{"compound": "Ir3La5MgO16", "space_group": "#2", "method": "r2SCAN meta-GGA", "elastic constant C44 [GPa]": 70.4, "elastic constant C55 [GPa]": 74.1, "elastic constant C66 [GPa]": 73.3, "elastic constant C14 [GPa]": 2.4, "elastic constant C15 [GPa]": 7.5, "elastic constant C16 [GPa]": -13.6}
{"compound": "CuS3Sb", "space_group": "#148", "method": "r2SCAN+rVV10", "elastic constant C11 [GPa]": 157, "elastic constant C12 [GPa]": 52.3, "elastic constant C13 [GPa]": 13.9, "elastic constant C33 [GPa]": 37.8, "elastic constant C44 [GPa]": 7.2, "elastic constant C14 [GPa]": -0.1}
{"compound": "Pd2Si4Y3", "space_group": "#12", "method": "r2SCAN meta-GGA", "elastic constant C46 [GPa]": -1.0}
{"compound": "Al4AuPdSr2", "space_group": "#38", "method": "r2SCAN meta-GGA", "elastic constant C11 [GPa]": 111, "elastic constant C12 [GPa]": 48.2, "elastic constant C13 [GPa]": 26.2, "elastic constant C22 [GPa]": 142, "elastic constant C23 [GPa]": 28.0, "elastic constant C33 [GPa]": 79.5}
{"compound": "Ca2RhSi2", "space_group": "#12", "method": "r2SCAN meta-GGA", "elastic constant C11 [GPa]": 87.2, "elastic constant C12 [GPa]": 49.2, "elastic constant C13 [GPa]": 36.6, "elastic constant C22 [GPa]": 146, "elastic constant C23 [GPa]": 42.2, "elastic constant C33 [GPa]": 156}
{"compound": "Ga2Ge5La4", "space_group": "#10", "method": "r2SCAN meta-GGA", "elastic constant C46 [GPa]": -0.9}
{"compound": "Pd7ZnSb2", "space_group": "I4/mmm", "method": "r2SCAN meta-GGA", "elastic constant C11 [GPa]": 172, "elastic constant C12 [GPa]": 124, "elastic constant C13 [GPa]": 131, "elastic constant C33 [GPa]": 183, "elastic constant C44 [GPa]": 58.9, "elastic constant C66 [GPa]": 59.5}
{"compound": "SSe2", "space_group": "#1", "method": "r2SCAN+rVV10", "elastic constant C44 [GPa]": 4.5, "elastic constant C55 [GPa]": 7.6, "elastic constant C66 [GPa]": 5.2, "elastic constant C14 [GPa]": 1.1, "elastic constant C15 [GPa]": -1.4, "elastic constant C16 [GPa]": 0.5}
{"compound": "NaCo2(SO3)2(OH)·H2O", "space_group": "#2", "method": "r2SCAN+U+rVV10", "elastic constant C24 [GPa]": -9.0, "elastic constant C25 [GPa]": -1.4, "elastic constant C26 [GPa]": 1.5, "elastic constant C34 [GPa]": -16.5, "elastic constant C35 [GPa]": -0.3, "elastic constant C36 [GPa]": 4.0}
{"compound": "O5Sm2Ti", "space_group": "#62", "method": "r2SCAN meta-GGA", "elastic constant C11 [GPa]": 194, "elastic constant C12 [GPa]": 92.4, "elastic constant C13 [GPa]": 106, "elastic constant C22 [GPa]": 245, "elastic constant C23 [GPa]": 118, "elastic constant C33 [GPa]": 221}
{"compound": "ordered YTe0.25Se0.25S0.5", "space_group": "#10", "method": "r2SCAN meta-GGA", "elastic constant C11 [GPa]": 134, "elastic constant C12 [GPa]": 52.9, "elastic constant C13 [GPa]": 59.2, "elastic constant C22 [GPa]": 136, "elastic constant C23 [GPa]": 58.8, "elastic constant C33 [GPa]": 131}
{"compound": "PdPt4Zn5", "space_group": "#123", "method": "r2SCAN meta-GGA", "elastic constant C11 [GPa]": 314, "elastic constant C12 [GPa]": 105, "elastic constant C13 [GPa]": 163, "elastic constant C33 [GPa]": 226, "elastic constant C44 [GPa]": 86.5, "elastic constant C66 [GPa]": 61.8}
{"compound": "Sc5Si2As", "space_group": "I4/mcm", "method": "r2SCAN meta-GGA", "elastic constant C11 [GPa]": 183, "elastic constant C12 [GPa]": 30.3, "elastic constant C13 [GPa]": 68.5, "elastic constant C33 [GPa]": 107, "elastic constant C44 [GPa]": 64.2, "elastic constant C66 [GPa]": 52.4}
{"compound": "HfNbO4", "space_group": "#14", "method": "r2SCAN meta-GGA", "elastic constant C46 [GPa]": -59.4}
{"compound": "Ba3Pt4Sb4", "space_group": "#71", "method": "r2SCAN+rVV10", "elastic constant C44 [GPa]": 36.7, "elastic constant C55 [GPa]": 15.2, "elastic constant C66 [GPa]": 28.1}
{"compound": "La2NiAuZn", "space_group": "P21/m", "method": "r2SCAN meta-GGA", "elastic constant C46 [GPa]": -3.7}
{"compound": "BaSrPdO3", "space_group": "Imm2", "method": "r2SCAN meta-GGA", "elastic constant C44 [GPa]": 55.5, "elastic constant C55 [GPa]": 35.6, "elastic constant C66 [GPa]": 41.1}
{"compound": "Mg2N3Ta", "space_group": "#15", "method": "r2SCAN meta-GGA", "elastic constant C11 [GPa]": 295, "elastic constant C12 [GPa]": 101, "elastic constant C13 [GPa]": 80.9, "elastic constant C22 [GPa]": 208, "elastic constant C23 [GPa]": 138, "elastic constant C33 [GPa]": 297}
{"compound": "AuCuMg2Sc2Zn2", "space_group": "#115", "method": "r2SCAN meta-GGA", "elastic constant C11 [GPa]": 157, "elastic constant C12 [GPa]": 25.6, "elastic constant C13 [GPa]": 71.1, "elastic constant C33 [GPa]": 114, "elastic constant C44 [GPa]": 66.5, "elastic constant C66 [GPa]": 23.3}
{"compound": "AsRhSb", "space_group": "#14", "method": "r2SCAN meta-GGA", "elastic constant C44 [GPa]": 72.7, "elastic constant C55 [GPa]": 67.8, "elastic constant C66 [GPa]": 95.1, "elastic constant C15 [GPa]": 14.1, "elastic constant C25 [GPa]": -15.7, "elastic constant C35 [GPa]": -26.9}
{"compound": "TeO3", "space_group": "Pnna", "method": "r2SCAN meta-GGA", "elastic constant C11 [GPa]": 222, "elastic constant C12 [GPa]": 24.6, "elastic constant C13 [GPa]": 93.8, "elastic constant C22 [GPa]": 97.5, "elastic constant C23 [GPa]": 55.0, "elastic constant C33 [GPa]": 210}
{"compound": "CrCu2S4Si", "space_group": "#121", "method": "r2SCAN meta-GGA", "elastic constant C11 [GPa]": 122, "elastic constant C12 [GPa]": 76.4, "elastic constant C13 [GPa]": 64.7, "elastic constant C33 [GPa]": 99.5, "elastic constant C44 [GPa]": 36.3, "elastic constant C66 [GPa]": 43.0}
{"compound": "Y2RhAg", "space_group": "P4/mmm", "method": "r2SCAN meta-GGA", "elastic constant C11 [GPa]": 131, "elastic constant C12 [GPa]": 72.6, "elastic constant C13 [GPa]": 67.6, "elastic constant C33 [GPa]": 118, "elastic constant C44 [GPa]": 28.2, "elastic constant C66 [GPa]": 29.4}
{"compound": "C10H16CaCuO10", "space_group": "#2", "method": "r2SCAN+rVV10", "elastic constant C24 [GPa]": -2.4, "elastic constant C25 [GPa]": -2.0, "elastic constant C26 [GPa]": 2.3, "elastic constant C34 [GPa]": -6.1, "elastic constant C35 [GPa]": 9.9, "elastic constant C36 [GPa]": -2.0}